DFT results

- Ir(PF3)4 adsorbed on Ir(111) already carrying 3.7 N adatoms per square nanometre, slab cell with a surface area of 1.61 nm²: r²SCAN+rVV10//rev-vdW-DF2 (remark: the same calculation in rev-vdW-DF2 missed its lab check on clean surfaces; an adsorbed state may be short-lived) formation energy (against Ir(s), HF(g), PH3(g) and H2(g)) -9.88 eV
- NH2NH* on Rh(111) at an EtCp precoverage of 1.9 nm⁻², slab cell with a surface area of 1.57 nm²: rev-vdW-DF2 (remark: this method missed its lab check on clean surfaces) formation energy (against NH3(g) and H2(g)) 0.97 eV